Calculated properties

Formula & Space group & Theory & Shear elastic modulus [GPa] & Young's modulus of elasticity [GPa] \\
\hline
Y2MnC4 & Ibam & r2SCAN & 57 & 148 \\
Zr₃Co & Cmcm & r2SCAN & 39 & 105 \\
WAl & P4/nmm & r2SCAN & 90 & 232 \\
blue gold (AuIn₂) & - & r2SCAN & 23 & 61 \\